Formula, Space group, System, Theory, Result
MoSTe, -, "sheet, -1.5% biaxial strain in its plane", Stillinger-Weber (force field), lowest optical phonon at the zone centre (negative if imaginary) 157.7 cm⁻¹
NiSiAs, "F-43m, no. 216", -, MACE-MPA-0 (machine-learned potential), lowest optical phonon at the zone centre (negative if imaginary) 151.9 cm⁻¹
CoSn2, "I4/mcm, no. 140", (001) in-plane biaxial strain of +3%, PET-OMat-S (machine-learned potential), lowest optical phonon at the zone centre (negative if imaginary) 88.19 cm⁻¹
rocksalt LaS, -, (001) in-plane biaxial strain of +2%, r²SCAN, lowest optical phonon at the zone centre (negative if imaginary) 231.5 cm⁻¹
Au2ClBr, "P3m1, no. 156", -, optB88-vdW, lowest optical phonon at the zone centre (negative if imaginary) -42.65 cm⁻¹
sulvanite Cu3VS4, "P-43m, no. 215", -, r²SCAN+D3(BJ)-ATM, lowest optical phonon at the zone centre (negative if imaginary) 92.94 cm⁻¹; mean electronic relative permittivity 6.976; long-wavelength refractive index (mean over directions) 2.641; birefringence (extraordinary less ordinary index) 0.000
Cd3PSb, "Cmme, no. 67", -, PET-OMat-S (machine-learned potential), lowest optical phonon at the zone centre (negative if imaginary) -50.65 cm⁻¹
BaTe2, I4/mcm, "+2% biaxial strain in the (001) plane, other dimensions held", r²SCAN, lowest optical phonon at the zone centre (negative if imaginary) 25.00 cm⁻¹
hcp Ag, "P63/mmc, no. 194", +1% uniaxial strain parallel to [0001], EAM (force field), lowest optical phonon at the zone centre (negative if imaginary) 60.59 cm⁻¹
LiBeAs, "P4/nmm, no. 129", "+2.25% equibiaxial strain in (110), other strain components zero", SevenNet-0 (machine-learned potential), lowest optical phonon at the zone centre (negative if imaginary) 80.32 cm⁻¹
CdCuS2, "R3m, no. 160", -, PET-OMat-S (machine-learned potential), lowest optical phonon at the zone centre (negative if imaginary) 51.79 cm⁻¹
KScZr2O6, P4/mmm, -, MACE-MPA-0 (machine-learned potential), lowest optical phonon at the zone centre (negative if imaginary) -315.3 cm⁻¹
α2-Ti3Al, -, -, MACE-MPA-0 (machine-learned potential), lowest optical phonon at the zone centre (negative if imaginary) 125.3 cm⁻¹
Mo6CoSe8, "R-3, no. 148", -, MACE-MPA-0 (machine-learned potential), lowest optical phonon at the zone centre (negative if imaginary) -46.11 cm⁻¹
cubic K2SnBr6, -, (110) in-plane biaxial strain of -1%, PET-MAD-S 1.6 (machine-learned potential), lowest optical phonon at the zone centre (negative if imaginary) -32.24 cm⁻¹
rutile SnO2, P42/mnm, +0.8% biaxial strain in the (001) plane, MACE-MPA-0 (machine-learned potential), lowest optical phonon at the zone centre (negative if imaginary) 119.3 cm⁻¹
Ca3Ti2SnO9, "Cm, no. 8", -, MACE-MPA-0 (machine-learned potential), lowest optical phonon at the zone centre (negative if imaginary) -28.90 cm⁻¹
ZrSe2, -, sheet, GFN1-xTB (tight binding), lowest optical phonon at the zone centre (negative if imaginary) 113.2 cm⁻¹
Li2CdPd, "Fm-3m, no. 225", -, r²SCAN, lowest optical phonon at the zone centre (negative if imaginary) 88.77 cm⁻¹
Cu2O, "Pn-3m, no. 224", -3% uniaxial strain parallel to [111], PBEsol, lowest optical phonon at the zone centre (negative if imaginary) 58.96 cm⁻¹
TiTaC2, R-3m, -, r²SCAN, lowest optical phonon at the zone centre (negative if imaginary) 180.7 cm⁻¹
γ-InSe, R3m, -2% uniaxial strain along [0001], PBE+D3(BJ), lowest optical phonon at the zone centre (negative if imaginary) 40.01 cm⁻¹
La2Ag4ZnAl, R-3m, -, PET-OMAD-S (machine-learned potential), lowest optical phonon at the zone centre (negative if imaginary) -25.69 cm⁻¹
TaNbMoSi6, P2, -, PET-OMat-S (machine-learned potential), lowest optical phonon at the zone centre (negative if imaginary) 140.7 cm⁻¹
SmMn2Si2, "I4/mmm, no. 139", (001) in-plane biaxial strain of -2%, MACE-MPA-0 (machine-learned potential), lowest optical phonon at the zone centre (negative if imaginary) 148.5 cm⁻¹
In3AsSb2, "Imm2, no. 44", -0.75% uniaxial strain parallel to [100], PBEsol, lowest optical phonon at the zone centre (negative if imaginary) 34.12 cm⁻¹
Cs2AgScF6, "Fm-3m, no. 225", -, MACE-MPA-0 (machine-learned potential), lowest optical phonon at the zone centre (negative if imaginary) 54.86 cm⁻¹
TaSTe, "F-43m, no. 216", -, PBE, lowest optical phonon at the zone centre (negative if imaginary) 68.73 cm⁻¹
LiCuPbN2, "P-4m2, no. 115", -, PET-OMat-S (machine-learned potential), lowest optical phonon at the zone centre (negative if imaginary) -35.98 cm⁻¹
LiAuCuIn, F-43m, -, PET-OMat-S (machine-learned potential), lowest optical phonon at the zone centre (negative if imaginary) 89.34 cm⁻¹
Al5P2As3, "R3m, no. 160", -, PBEsol, lowest optical phonon at the zone centre (negative if imaginary) 53.39 cm⁻¹
Ca2TiSiO6, "P4/mmm, no. 123", -, SevenNet-l3i5+D3(BJ) (machine-learned potential), lowest optical phonon at the zone centre (negative if imaginary) -55.11 cm⁻¹